{"formula": "La4HfZr2O12", "sg": "R-3", "case": "uniaxial strain ε = -1% along [11-20]", "xc": "GGA-PBEsol", "length of lattice vector a [Å]": 5.793, "c-axis lattice parameter [Å]": 26.44, "density [g cm⁻³]": 7.235, "mean nearest-neighbour (NN) spacing [Å]": 2.126, "d_min(O–first shell) [Å]": 2.038, "longest O bond length in the first coordination shell [Å]": 2.422}
{"formula": "Mg2CdHgTe4", "sg": "Cm", "case": "under biaxial strain of +1% in the (010) plane", "xc": "GGA-PBE", "volume per atom [Å^3/atom]": 35.9}
{"formula": "TlGaPAs", "sg": "Pmm2", "case": "at the lattice parameters of TlInPAs", "xc": "GGA-PBE", "calculated energy gap [eV]": 0.00}
{"formula": "ZnSiO3", "sg": "Cm", "xc": "GGA-PBEsol", "conduction-band effective mass [m₀]": 0.30}
{"formula": "B1 ZnO", "case": "+1% biaxial (001) strain at constant perpendicular cell length", "xc": "rigid-ion Morse (force field)", "lowest optical phonon frequency at Γ (imaginary shown as negative) [cm^-1]": 293.4}
{"formula": "AlTaO4", "sg": "Pbcn", "xc": "GGA-PBE", "direction-averaged hole mass m_h (harmonic mean) [m₀]": 1.533}
{"formula": "MgPbO2", "sg": "Amm2", "xc": "TPSS", "calculated smallest direct gap [eV]": 1.254}
{"formula": "LiCo5O8", "sg": "Pmna", "xc": "PBE+U", "ΔH_f [eV atom⁻¹]": -1.41}
{"formula": "marcasite FeS2", "sg": "Pnnm", "case": "+3% biaxial (001) strain at constant perpendicular cell length", "xc": "WC", "conduction-band effective mass [m₀]": 1.52}
{"formula": "Co3PdCu2", "sg": "P3m1", "xc": "revPBE", "net magnetic moment μ [μB per atom]": 0.92}
{"formula": "ordered Hf0.5Zr0.5O2", "sg": "Pmmn", "case": "uniaxial strain ε = +1.6% along [100]", "xc": "GGA-PBE", "calculated smallest direct gap [eV]": 4.149}
{"formula": "HfWO5", "sg": "Pm", "case": "under biaxial strain of +1% in the (100) plane", "xc": "GGA-PBE", "volume per atom [Å^3/atom]": 14.2}
{"formula": "Ca2Si3C", "sg": "R32", "case": "uniaxial strain ε = -2.4% along [1-100]", "xc": "GGA-PBE", "volume per atom [Å^3/atom]": 17.8}
{"formula": "antifluorite Li2Te", "xc": "GW (G0W0@PBE)", "calculated smallest direct gap [eV]": 4.710}
{"formula": "B3NPAs", "sg": "P3m1", "xc": "r²SCAN", "conduction-band effective mass [m₀]": 0.30}
{"formula": "In6PNAs4", "sg": "Pmm2", "case": "under biaxial strain of +2.4% in the (001) plane", "xc": "GGA-PBEsol", "longest As bond length in the first coordination shell [Å]": 2.694, "strain along the (001) plane normal [%]": -2.974}
{"formula": "In2PSb", "sg": "P3m1", "case": "+1% uniaxial strain along [0001]", "xc": "GGA-PBE", "calculated energy gap [eV]": 0.00}
{"formula": "ordered Ta0.5Nb0.5Re", "sg": "P2/m", "xc": "PET-MAD-S 1.6 (machine-learned potential)", "K_0 [GPa]": 184}
{"formula": "Ca3SrS", "sg": "Pm-3m", "xc": "PET-OMAD-S (machine-learned potential)", "ΔH_f [eV atom⁻¹]": -0.74}
{"formula": "CuFeC2O6", "sg": "R-3", "xc": "PBE+D2", "net magnetic moment μ [μB per atom]": 0.50}
{"formula": "ordered Sb2Se0.5Te2.5", "sg": "P1", "case": "under biaxial strain of +0.5% in the (010) plane", "xc": "r²SCAN+D3(BJ)", "E(ε) − E(0) [meV per atom]": 0.243, "mean in-plane stress σ_∥ (positive = tensile) [GPa]": 0.269}
{"formula": "PbSi3CGe3", "sg": "R3m", "xc": "r²SCAN", "average DOS within approximately ±0.2 eV of the Fermi level [states/eV per atom]": 0.135}
{"formula": "ZrTe2", "case": "two-dimensional structure, biaxial strain ε_∥ = +6%", "xc": "GGA-PBEsol", "E(ε) − E(0) [meV per atom]": 47.63, "average in-plane stress σ_2D (+ tensile, − compressive) [N/m]": 2.773}
{"formula": "NiCu5", "sg": "P-3m1", "xc": "r²SCAN", "average DOS within approximately ±0.2 eV of the Fermi level [states/eV per atom]": 0.415}